First-principles data

At the rev-vdW-DF2//r2SCAN+rVV10 level, methanethiol adsorbed on methylated a-SiO2 slab modeling SiOCH, bearing 2.8 Si-CH3 groups and 1.4 OH groups per nm² (1.45 nm² cell) (remark: not checked against measurements; one patch of a glass that a learned potential made; the slab may have a lower form) shows a molecular E_ads, negative for exothermic adsorption of -0.55 eV.